We ran PBE on the (11-20) surface of PtSeTe (space group P3m1) (3.9 Å film) and found that its electron affinity is 4.14 eV.

We ran HSE06@PBE on ZnCd5W2N8 (space group P1) and found that its calculated band gap is 2.30 eV.

When a (101) slab of TiO2 (film thickness ~10 Å) is calculated with LDA, the ionization energy is 6.92 eV.

We ran LDA on the neutral V_{O} defect (next to 1 Ga) in ScGa2AlO6 (space group Cm) (supercell size: 30 atoms, reference: pure elements) (remark: doubtful: it includes the strain energy of another functional's geometry) and found that its formation energy is 5.16 eV.

We ran PET-MAD-S 1.6 (machine-learned potential) on B substituting for C (site 2 of 2) in Si2CGe (space group R3m) (1 in 8) and found that its substitution energy is -0.53 eV.

In the lab, bulk InP (cubic (-43m), F-43m) shows a band gap of 1.35 eV. We ran LDA on the zinc blende InP(110) surface (space group F-43m) (6.2-Å-thick slab) and found that its calculated band gap is 0.43 eV.

We ran PBE on ordered W0.5Mo0.5Si2 (space group C2/m) and found that its lattice constant a is 8.505 Å, its lattice constant b is 3.224 Å, its lattice constant c is 6.447 Å, its density is 7.961 g/cm³, its mean distance to the nearest neighbour is 2.609 Å and its β of the conventional cell is 112.3 °.

When the Ni2AsBi(11-20) surface (space group P-6m2) (3.8-Å-thick slab) is calculated with PET-OMat-S (machine-learned potential), the surface energy is 0.40 J/m2.

When the orthorhombic MoGe2(100) surface (9.5-Å-thick slab) is calculated with optB86b-vdW (remark: doubtful: it includes the strain energy of another functional's geometry), the surface energy is 2.05 J/m2.

When InCu7O4 (space group C2/m) is calculated with AM05, the calculated widest gap near the Fermi level is 0.365 eV and the calculated gap between filled and empty levels is 0.365 eV.

When the monoclinic CaC2-II(010) surface (6.1-Å-thick slab) is calculated with PBE, the ionization energy is 4.87 eV.

We ran LDA on the CrSb2(010) surface (space group Pnnm) (13.5-Å-thick slab) and found that its density of states within about 0.2 eV of the Fermi level is 0.814 states/eV per atom, its spin polarisation near the Fermi level is 6.19 % and its largest spin moment on one atom is 3.352 μB.